DFT results

DFT-r2SCAN predicts that RbLaTiO4 [P4/nmm] has a frequency of the highest optical mode at q = 0 neglecting LO–TO splitting of 870 cm-1, a dS/dΩ of the strongest Raman line within 120–400 cm⁻¹ of 304.6 10⁻⁹ per cm and steradian, a total Raman scattering efficiency in the 120–400 cm⁻¹ range (excluding LO modes) of 748.9 10⁻⁹ per cm and steradian and an integrated intensity of the strongest Raman peak between 120 and 400 cm⁻¹ relative to the whole spectrum of 23 %.
r2SCAN+rVV10 predicts that Cs12Sn2Sb6O [No. 164] has a frequency of the highest optical mode at q = 0 neglecting LO–TO splitting of 222 cm-1, a wavenumber of the most intense Raman band of 149 cm-1, a Raman scattering efficiency of the strongest peak above 50 cm⁻¹ of 2854.6 10⁻⁹ per cm and steradian, a differential Raman cross-section per unit volume summed over all non-LO lines above 50 cm⁻¹ of 10652.0 10⁻⁹ per cm and steradian and a fraction of the total integrated Raman intensity in the strongest peak of 27 %.
DFT-r2SCAN predicts that CuInGeO4 [R3m] has a frequency of the highest optical mode at q = 0 neglecting LO–TO splitting of 1010 cm-1.
r2SCAN+rVV10 predicts that BiOF [No. 62] has a frequency of the highest optical mode at q = 0 neglecting LO–TO splitting of 516 cm-1, a wavenumber of the most intense Raman band of 139 cm-1, a Raman scattering efficiency of the strongest peak above 50 cm⁻¹ of 353.3 10⁻⁹ per cm and steradian, a differential Raman cross-section per unit volume summed over all non-LO lines above 50 cm⁻¹ of 1157.9 10⁻⁹ per cm and steradian and an integrated intensity of the strongest Raman peak relative to the total above 50 cm⁻¹ (LO modes excluded) of 31 %.